orthorhombic CoNiAgCu [Pmm2], +1% strain along [001], no Poisson relaxation / DFT-LDA / net moment 0.5 μB per atom
monoclinic CrPd₆Au₂ [C2/m] / GGA-PBEsol / net moment 0.4 μB per atom
tetragonal Fe₇Co₅PtNi [P4mm], P = 20 GPa / r2SCAN meta-GGA / net moment 2.2 μB per atom
monoclinic SnReS₂Se₂ [C2/m] / HSE06 hybrid DFT / net moment 0.5 μB per atom
TiOsFeAl [F-43m], +2.4% biaxial strain in the (001) plane / GGA-PBEsol / net moment 0.2 μB per atom
VAg8 [I4/mmm] / TASK / net moment 0.5 μB per atom
hexagonal CeCu₂Al₃ [P6/mmm] / DFT-LDA / net moment 0.1 μB per atom
tetragonal VMnPd₆ [P4/mmm] / DFT-LDA / net moment 0.6 μB per atom
tetragonal Ta₂MnFeIr₂Al₂ [P4̄m2] / DFT-LDA / net moment 0.1 μB per atom
tetragonal ordered MnSe₀.₂Te₀.₈ [I4̄m2], in the Cd₅SeTe₄ lattice / r2SCAN meta-GGA / net moment 2.5 μB per atom
SnMnS3 [P21/m], on the lattice of CoMnS3 / GGA-PBEsol / net moment 0.1 μB per atom
cubic CrNbZn₄ [F4̄3m] / r2SCAN meta-GGA / net moment 0.2 μB per atom
tetragonal UAuP₂ [I4/mmm] / GGA-PBEsol (remark: doubtful) / net moment 0.0 μB per atom
trigonal ordered Ba₀.₅Sr₀.₅Co₂O₄ [P3̄] / LDA+U / net moment 0.0 μB per atom
Mn2CoInN [P4/mmm] / GGA-PBEsol / net moment 0.7 μB per atom
orthorhombic Hf₂TiVO₈ [Pmm2], P = 4.5 GPa / r2SCAN meta-GGA / net moment 0.1 μB per atom
triclinic CuFeBr₂I₂ [P1], (001) biaxial strain, ε = +2% / PBEsol+U / net moment 0.0 μB per atom
tetragonal Mn₂Co₄AlGe [P4/mmm], uniaxially strained by +3% along [001] / r2SCAN meta-GGA / net moment 1.1 μB per atom
WCoNi6 [Fmmm] / HSE06 hybrid DFT / net moment 0.6 μB per atom
trigonal AgNi₃Cu₂ [P3̄m1], in the CoNi₃Cu₂ lattice / GGA-PBEsol / net moment 0.1 μB per atom
Y2Co4Si3P [P4mm], +2% uniaxial strain along [110] / mBEEF / net moment 0.2 μB per atom
orthorhombic MnSn₆ [Cmcm] / r2SCAN+rVV10 / net moment 0.5 μB per atom
Ni3Au [P63/mmc], on the lattice of Ni3In / r2SCAN meta-GGA / net moment 0.5 μB per atom [lab value: unstrained Ni0.75Au0.25 (alloy, Fm-3m): saturation moment per atom 0.32 μB (quenched solid solution, from saturation magnetisation extrapolated to 0 K)]
rhombohedral BaNiSe₂O₈ [R3̄] / PBEsol+SOC / net moment 0.2 μB per atom
monoclinic MnRuBr₆ [C2/m], (010) biaxial strain, ε = -0.8% / r2SCAN+rVV10 / net moment 0.8 μB per atom
tetragonal Mn₂FeRh₂CoAl₂ [P4̄m2] / AM05 / net moment 0.9 μB per atom
cubic FeIr₃ [Pm3̄m], (111) biaxial strain, ε = +0.75% / BEEF-vdW / net moment 0.0 μB per atom
orthorhombic Sc₂MnTeO₈ [Cmmm], AFM, alternating (010) planes / HSE06 hybrid DFT / net moment 0.0 μB per atom
tetragonal MnNi₂In₃ [P4/mmm], P = 3 GPa / r2SCAN meta-GGA / net moment 0.0 μB per atom
rhombohedral Hf₂TaMn₃ [R3̄m] / DFT-LDA / net moment 0.3 μB per atom
Sr2RuFeO6 [C2/m], -1% uniaxial strain along [100] / HSE06 hybrid DFT (remark: doubtful: two programs disagree under PBEsol) / net moment 0.8 μB per atom
monoclinic Co₃CuNi₄ [Cm], (001) biaxial strain, ε = +3% / HSE06 hybrid DFT (remark: doubtful: the cells may be in different spin or electronic states, so their differences needn't come from the stated change) / net moment 1.2 μB per atom